crystal & space group & case & functional & remark & result \\
\hline
YRu2Zn2C & P4/mmm, #123 & N on the C site (N_C), sublattice concentration 1/4 & AM05 & doubtful: it includes the strain energy of another functional's geometry & energy of substitution -0.8 eV \\
Sr2PdIn2 & C2/m & - & PET-MAD-S 1.6 (machine-learned potential) & - & Hill shear modulus 15.25 GPa; aggregate Young's modulus Y (VRH) 40.40 GPa; Poisson's ratio from the Hill-averaged bulk and shear moduli 0.324; polycrystalline P-wave velocity 3.203 km s⁻¹; isotropic aggregate V_S 1.633 km s⁻¹; Debye temperature from elastic constants 175.9 K \\